First-principles data

[r²SCAN] Ta9Zn (space group Cmmm, no. 65): ρ_calc = 15.92 g/cm^3, cohesive energy E_c = 7.29 eV/atom, electronic density of states at the Fermi level N(E_F) = 0.986 per eV per atom